Computed values

Crystal & Case & Functional & Remark & Result \\
\hline
amorphous GaZnO_x (Ga/Zn = 5/1) & O atom (neighbours Ga at 1.82 Å (which has 4 O), Ga at 1.94 Å (5 O), Zn at 2.26 Å (6 O)), quenched structure 5, no defects, broadening of 1 eV, energy axis shifted so the ZnO peak matches experiment & LAK with a full core hole on r2SCAN geometries & such values missed their lab check; a learned potential made the glass & E$_{onset}$ (O K-edge, σ = 0.25 Mb) 531.45 eV; centroid energy of the O K-edge absorption spectrum between 528 and 548 eV 538.82 eV; location of the 1st of 3 maxima in the O K-edge absorption cross-section 532.7 eV; O K-edge photoabsorption peak location (no. 2 of 3) 538.8 eV; energy of the 3rd of 3 peaks in the O K-edge XAS spectrum 540.8 eV \\
amorphous InZnO_x (In/Zn = 1/2) & O atom (of a hydroxyl; neighbours Zn at 1.89 Å (which has 4 O), Zn at 1.94 Å (4 O), Zn at 2.05 Å (4 O); H at 1.060 Å; 1.06 Å from the defect) at interstitial H (charge +1; as a hydroxyl; nearest metals Zn at 2.4 Å, Zn at 2.4 Å, Zn at 2.5 Å, Zn at 2.6 Å and In at 2.6 Å), 1 eV line broadening, absolute energy scale set by the measured peak of ZnO & r2SCAN with half a core hole & such values missed their lab check; a learned potential made the glass & E$_{onset}$ (O K-edge, σ = 0.25 Mb) 533.47 eV; centroid energy of the O K-edge absorption spectrum between 528 and 548 eV 540.57 eV; location of the 1st of 3 maxima in the O K-edge absorption cross-section 538.4 eV; O K-edge photoabsorption peak location (no. 2 of 3) 541.6 eV; energy of the 3rd of 3 peaks in the O K-edge XAS spectrum 546.3 eV \\
amorphous In-Zn oxide (In:Zn = 1:5) & O atom (neighbours Zn at 1.84 Å (which has 4 O), Zn at 1.98 Å (4 O), Zn at 2.05 Å (5 O), In at 2.16 Å (6 O)), defect-free, quenched sample 3, 1 eV broadening, energy scale calibrated to ZnO's measured peak & r2SCAN with half a core hole & such values missed their lab check; a learned potential made the glass & E$_{onset}$ (O K-edge, σ = 0.25 Mb) 531.80 eV; centroid energy of the O K-edge absorption spectrum between 528 and 548 eV 539.19 eV; location of the 1st of 3 maxima in the O K-edge absorption cross-section 533.8 eV; O K-edge photoabsorption peak location (no. 2 of 3) 538.1 eV; energy of the 3rd of 3 peaks in the O K-edge XAS spectrum 540.7 eV \\
amorphous In-Ga oxide (In:Ga = 1:2) & O atom (neighbours Ga at 1.88 Å (which has 4 O), Ga at 1.96 Å (5 O), Ga at 2.03 Å (5 O), In at 2.33 Å (6 O)), defect-free, quenched sample 3, 1 eV broadening, energy scale calibrated to ZnO's measured peak & r2SCAN with a full core hole & such values missed their lab check; a learned potential made the glass & E$_{onset}$ (O K-edge, σ = 0.25 Mb) 533.25 eV; centroid energy of the O K-edge absorption spectrum between 528 and 548 eV 538.92 eV; location of the 1st of 3 maxima in the O K-edge absorption cross-section 534.7 eV; O K-edge photoabsorption peak location (no. 2 of 3) 538.5 eV; energy of the 3rd of 3 peaks in the O K-edge XAS spectrum 545.3 eV \\
amorphous InGaZnO$_4$ with a low mass density of 5.53 g cm⁻³ & O atom (of those within 4 Å) whose 1s level changes most at an O vacancy (charge 0) & LAK with a full core hole on r2SCAN geometries & such values missed their lab check; a learned potential made the glass; some sites may ionize in a larger cell; some sites include a lasting rearrangement of the glass & mean O K-edge absorption onset over 32 sites (cross-section threshold 0.25 Mb, 1 eV broadening, calibrated to the measured ZnO peak) 531.81 eV; onset energy E$_{onset}$ of the O K absorption edge at 0.25 Mb (smallest of 32 site values, 1 eV broadening, calibrated against the measured ZnO peak) 530.85 eV; O K-edge XANES onset energy (maximum across 32 sites, 0.25 Mb cross-section criterion, 1 eV broadening, energy scale aligned with the measured ZnO peak) 532.72 eV; variability (1 SD) of the O K-edge absorption threshold across 32 sites 0.50 eV; onset energy of oxygen K-shell absorption (0.25 Mb crossing, 1 eV spectral broadening, calibrated with the measured ZnO peak, average of the 5 atoms with bonds to 2 Ga and 1 Zn) 532.27 eV; onset energy of oxygen K-shell absorption (0.25 Mb crossing, 1 eV spectral broadening, calibrated with the measured ZnO peak, average of the 5 atoms with bonds to 2 In and 1 Ga) 531.46 eV \\
amorphous 1:3:2 indium-gallium-zinc oxide & hydroxyl's O at interstitial H (charge +1) & LAK with a full core hole on r2SCAN geometries & such values missed their lab check; a learned potential made the glass; some sites include a lasting rearrangement of the glass & mean O K-edge absorption onset over 35 sites (cross-section threshold 0.25 Mb, 1 eV broadening, calibrated to the measured ZnO peak) 533.66 eV; onset energy E$_{onset}$ of the O K absorption edge at 0.25 Mb (smallest of 35 site values, 1 eV broadening, calibrated against the measured ZnO peak) 532.84 eV; O K-edge XANES onset energy (maximum across 35 sites, 0.25 Mb cross-section criterion, 1 eV broadening, energy scale aligned with the measured ZnO peak) 534.48 eV; variability (1 SD) of the O K-edge absorption threshold across 35 sites 0.43 eV; onset energy E$_{onset}$ of the O K absorption edge at 0.25 Mb (average of the 3 sites with a first coordination shell of 2 Ga, 1 eV broadening, calibrated against the measured ZnO peak) 534.12 eV; onset energy of oxygen K-shell absorption (0.25 Mb crossing, 1 eV spectral broadening, calibrated with the measured ZnO peak, average of the 5 atoms with bonds to 1 Ga and 1 Zn) 533.81 eV \\
amorphous 10:1:1 indium-gallium-zinc oxide & O atom (neighbours Zn at 2.06 Å (which has 5 O), In at 2.10 Å (5 O), In at 2.17 Å (6 O), In at 2.19 Å (6 O)), quenched structure 5, no defects, broadening of 1 eV, energy axis shifted so the ZnO peak matches experiment & LAK with a full core hole on r2SCAN geometries & such values missed their lab check; a learned potential made the glass & E$_{onset}$ (O K-edge, σ = 0.25 Mb) 531.61 eV; centroid energy of the O K-edge absorption spectrum between 528 and 548 eV 538.52 eV; location of the 1st of 3 maxima in the O K-edge absorption cross-section 534.0 eV; O K-edge photoabsorption peak location (no. 2 of 3) 538.2 eV; energy of the 3rd of 3 peaks in the O K-edge XAS spectrum 541.4 eV \\
amorphous 1:2:1 indium-gallium-zinc oxide & random O atom, undefected & r2SCAN with a full core hole & such values missed their lab check; a learned potential made the glass & onset energy of oxygen K-shell absorption (0.25 Mb crossing, 1 eV spectral broadening, calibrated with the measured ZnO peak, average of the 7 atoms with bonds to 2 In and 1 Ga) 531.84 eV; O K-edge onset for O bonded to 2 In + 1 Ga + 1 Zn (σ = 0.25 Mb, 1 eV broadening, calibrated to expt. ZnO peak, avg. of 6 sites) 532.14 eV; onset energy of oxygen K-shell absorption (0.25 Mb crossing, 1 eV spectral broadening, calibrated with the measured ZnO peak, average of the 14 atoms with bonds to 1 In and 2 Ga) 532.39 eV; O K-edge onset for O bonded to 1 In + 2 Ga + 1 Zn (σ = 0.25 Mb, 1 eV broadening, calibrated to expt. ZnO peak, avg. of 4 sites) 532.71 eV; O K-edge onset for O bonded to 1 In + 1 Ga + 1 Zn (σ = 0.25 Mb, 1 eV broadening, calibrated to expt. ZnO peak, avg. of 8 sites) 531.87 eV; O K-edge onset for O bonded to 1 In + 1 Ga + 2 Zn (σ = 0.25 Mb, 1 eV broadening, calibrated to expt. ZnO peak, avg. of 4 sites) 532.34 eV \\
amorphous GaZnO_x (Ga/Zn = 1/2) & hydroxyl's O at interstitial H (charge +1) & r2SCAN with half a core hole & such values missed their lab check; a learned potential made the glass; most sites include a lasting rearrangement of the glass & onset energy E$_{onset}$ of the O K absorption edge at 0.25 Mb (average of the 3 sites with a first coordination shell of 2 Zn, 1 eV broadening, calibrated against the measured ZnO peak) 533.69 eV; onset energy E$_{onset}$ of the O K absorption edge at 0.25 Mb (average of the 9 sites with a first coordination shell of 3 Zn, 1 eV broadening, calibrated against the measured ZnO peak) 533.91 eV; O K-edge XAS centroid (528–548 eV, 1 eV broadening, calibrated to the measured ZnO peak, averaged over 27 sites) 540.24 eV; min E$_{centroid}$ across 27 sites for O K-edge XAS (528–548 eV, 1 eV broadening, calibrated on the measured ZnO peak) 539.31 eV; max E$_{centroid}$ across 27 sites for O K-edge XAS (528–548 eV, 1 eV broadening, calibrated on the measured ZnO peak) 540.72 eV; site-to-site scatter of the normalized first moment of the O K-edge absorption spectrum (1σ, 27 sites) 0.30 eV \\
amorphous In-Zn oxide (In:Zn = 5:1) & O atom (neighbours In at 2.07 Å (which has 6 O), In at 2.07 Å (5 O), In at 2.11 Å (6 O)), defect-free, quenched sample 1, 1 eV broadening, energy scale calibrated to ZnO's measured peak & LAK with a full core hole on r2SCAN geometries & such values missed their lab check; a learned potential made the glass & E$_{onset}$ (O K-edge, σ = 0.25 Mb) 530.94 eV; centroid energy of the O K-edge absorption spectrum between 528 and 548 eV 538.48 eV; location of the 1st of 3 maxima in the O K-edge absorption cross-section 532.5 eV; O K-edge photoabsorption peak location (no. 2 of 3) 538.5 eV; energy of the 3rd of 3 peaks in the O K-edge XAS spectrum 542.8 eV \\
amorphous Ga-Zn oxide (Ga:Zn = 1:1) & O atom (neighbours Zn at 1.84 Å (which has 4 O), Zn at 1.85 Å (4 O), Zn at 1.94 Å (4 O)), defect-free, quenched sample 1, 1 eV broadening, energy scale calibrated to ZnO's measured peak & r2SCAN with a full core hole & such values missed their lab check; a learned potential made the glass & E$_{onset}$ (O K-edge, σ = 0.25 Mb) 531.82 eV; centroid energy of the O K-edge absorption spectrum between 528 and 548 eV 538.58 eV; location of the 1st of 4 maxima in the O K-edge absorption cross-section 535.0 eV; O K-edge photoabsorption peak location (no. 2 of 4) 537.3 eV; energy of the 3rd of 4 peaks in the O K-edge XAS spectrum 542.1 eV; location of the 4th of 4 maxima in the O K-edge absorption cross-section 545.1 eV \\
amorphous 3:1:1 indium-gallium-zinc oxide & O atom (neighbours In at 2.06 Å (which has 5 O), In at 2.12 Å (6 O), In at 2.17 Å (7 O)), quenched structure 7, no defects, broadening of 1 eV, energy axis shifted so the ZnO peak matches experiment & LAK with a full core hole on r2SCAN geometries & such values missed their lab check; a learned potential made the glass & E$_{onset}$ (O K-edge, σ = 0.25 Mb) 531.42 eV; centroid energy of the O K-edge absorption spectrum between 528 and 548 eV 538.35 eV; location of the 1st of 3 maxima in the O K-edge absorption cross-section 533.1 eV; O K-edge photoabsorption peak location (no. 2 of 3) 537.2 eV; energy of the 3rd of 3 peaks in the O K-edge XAS spectrum 540.9 eV \\
amorphous InGaO_x (In/Ga = 3/1) & O atom (of a hydroxyl; neighbours In at 2.24 Å (which has 6 O), In at 2.28 Å (5 O), In at 2.33 Å (6 O); H at 1.004 Å; 1.0 Å from the defect) at interstitial H (charge +1; as a hydroxyl; nearest metals In at 2.6 Å, In at 2.6 Å, In at 2.6 Å, In at 2.8 Å and In at 3.2 Å), 1 eV line broadening, absolute energy scale set by the measured peak of ZnO & r2SCAN with a full core hole & such values missed their lab check; a learned potential made the glass; includes a lasting rearrangement of the glass & E$_{onset}$ (O K-edge, σ = 0.25 Mb) 532.89 eV; centroid energy of the O K-edge absorption spectrum between 528 and 548 eV 539.33 eV; location of the 1st of 2 maxima in the O K-edge absorption cross-section 534.1 eV; O K-edge photoabsorption peak location (no. 2 of 2) 539.5 eV \\
amorphous 4:2:3 indium-gallium-zinc oxide & O atom (of a hydroxyl; neighbours Zn at 1.97 Å (which has 4 O), In at 2.11 Å (5 O); H at 0.967 Å; 0.97 Å from the defect) at interstitial H (charge +1; as a hydroxyl; nearest metals Zn at 2.5 Å, In at 2.6 Å, Ga at 2.6 Å, In at 3.3 Å and Ga at 3.4 Å), 1 eV line broadening, absolute energy scale set by the measured peak of ZnO & r2SCAN with a full core hole & such values missed their lab check; a learned potential made the glass; includes a lasting rearrangement of the glass & E$_{onset}$ (O K-edge, σ = 0.25 Mb) 533.30 eV; centroid energy of the O K-edge absorption spectrum between 528 and 548 eV 539.23 eV; location of the 1st of 2 maxima in the O K-edge absorption cross-section 536.2 eV; O K-edge photoabsorption peak location (no. 2 of 2) 542.5 eV \\
amorphous InZnO_x (In/Zn = 1/1) & O atom (neighbours Zn at 1.95 Å (which has 4 O), In at 2.07 Å (5 O), In at 2.14 Å (6 O), In at 2.25 Å (5 O); 2.55 Å from the defect) at an O vacancy (charge 0; the missing O was bonded to 3 In and 1 Zn; nearest metals Zn at 1.6 Å, In at 2.0 Å, In at 2.0 Å, In at 2.9 Å and In at 3.1 Å), 1 eV line broadening, absolute energy scale set by the measured peak of ZnO & r2SCAN with half a core hole & such values missed their lab check; a learned potential made the glass & E$_{onset}$ (O K-edge, σ = 0.25 Mb) 531.35 eV; centroid energy of the O K-edge absorption spectrum between 528 and 548 eV 538.87 eV; location of the 1st of 4 maxima in the O K-edge absorption cross-section 534.8 eV; O K-edge photoabsorption peak location (no. 2 of 4) 537.2 eV; energy of the 3rd of 4 peaks in the O K-edge XAS spectrum 542.3 eV; location of the 4th of 4 maxima in the O K-edge absorption cross-section 546.8 eV \\
amorphous In-Ga-Zn oxide (In:Ga:Zn = 1:4:1) & mean spectrum of 8 random O atoms, defect-free, quenched sample 7, 1 eV broadening, energy scale calibrated to ZnO's measured peak & r2SCAN with a full core hole & such values missed their lab check; a learned potential made the glass & E$_{onset}$ (O K-edge, σ = 0.25 Mb) 532.27 eV; centroid energy of the O K-edge absorption spectrum between 528 and 548 eV 538.71 eV; O K-edge NEXAFS peak energy (sole peak) 535.0 eV \\
amorphous 3:2:1 indium-gallium-zinc oxide & O atom (neighbours Ga at 1.85 Å (which has 4 O), Ga at 1.88 Å (4 O), In at 2.20 Å (5 O)), quenched structure 6, no defects, broadening of 1 eV, energy axis shifted so the ZnO peak matches experiment & LAK with a full core hole on r2SCAN geometries & such values missed their lab check; a learned potential made the glass & E$_{onset}$ (O K-edge, σ = 0.25 Mb) 532.32 eV; centroid energy of the O K-edge absorption spectrum between 528 and 548 eV 538.54 eV; location of the 1st of 2 maxima in the O K-edge absorption cross-section 535.2 eV; O K-edge photoabsorption peak location (no. 2 of 2) 545.0 eV \\
amorphous 2:1:3 indium-gallium-zinc oxide & O atom (neighbours Ga at 1.86 Å (which has 4 O), Zn at 2.10 Å (4 O), Zn at 2.19 Å (4 O), In at 2.19 Å (5 O); 2.37 Å from the defect) at an O vacancy (charge 0; the missing O was bonded to 2 In, 1 Ga and 1 Zn; nearest metals In at 1.9 Å, In at 2.2 Å, Ga at 2.4 Å, Zn at 3.0 Å and Zn at 3.4 Å), 1 eV line broadening, absolute energy scale set by the measured peak of ZnO & r2SCAN with half a core hole & such values missed their lab check; a learned potential made the glass; includes a lasting rearrangement of the glass & E$_{onset}$ (O K-edge, σ = 0.25 Mb) 531.29 eV; centroid energy of the O K-edge absorption spectrum between 528 and 548 eV 538.58 eV; location of the 1st of 3 maxima in the O K-edge absorption cross-section 534.9 eV; O K-edge photoabsorption peak location (no. 2 of 3) 539.6 eV; energy of the 3rd of 3 peaks in the O K-edge XAS spectrum 545.6 eV \\